First-principles data

gas-phase reaction Ti(OiPr)4 + H2S → Ti(OiPr)3(SH) + iPrOH by transition-state theory on PBE0-D3(BJ) (remark: not checked against measurements; the saddle lies below the separated products; the barrier from the reactants' complex may be much higher) -> base-10 logarithm of the per-molecule reaction rate in s⁻¹ at 200 °C and p(co-reactant) = 100 Pa -0.9, base-10 logarithm of the per-molecule reaction rate in s⁻¹ at 300 °C and p(co-reactant) = 100 Pa -0.5, base-10 logarithm of the per-molecule reaction rate in s⁻¹ at 400 °C and p(co-reactant) = 100 Pa -0.1